[r2SCAN] LaCuAsO (P4/nmm): states at the Fermi level per eV per atom of its element (La 5d) = 0.10, states at the Fermi level per eV per atom of its element (La 4f) = 0.045, states at the Fermi level per eV per atom of its element (Cu 3d) = 0.33, states at the Fermi level per eV per atom of its element (As 4s) = 0.014, states at the Fermi level per eV per atom of its element (As 4p) = 0.89, states at the Fermi level per eV per atom of its element (O 2p) = 0.038
[r2SCAN] FePt2Cu2 (C2/m): states at the Fermi level per eV per atom of its element (Fe 3d) = 0.49, states at the Fermi level per eV per atom of its element (Pt 5d) = 0.34, states at the Fermi level per eV per atom of its element (Cu 3d) = 0.13
[r2SCAN] Ba2PdCu (P2_1/m): states at the Fermi level per eV per atom of its element (Ba 5d) = 0.79, states at the Fermi level per eV per atom of its element (Pd 4d) = 0.12, states at the Fermi level per eV per atom of its element (Cu 3d) = 0.057
[r2SCAN] Mg3Sn5 (P4/mmm): states at the Fermi level per eV per atom of its element (Sn 5s) = 0.076, states at the Fermi level per eV per atom of its element (Sn 5p) = 0.53